DFT results

crystal, space group, case, functional, result
InGa6As7, R3, "neutral Cu_i, periodic cell with 28 atoms", DFT-PBEsol, calculated gap between the highest occupied and lowest unoccupied levels 0.000 eV
LaYAsSb, R3m, "neutral Sb interstitial, 28-atom cell", DFT-PBEsol, DOS near E_F (about ±0.4 eV) 0.286 states/eV per atom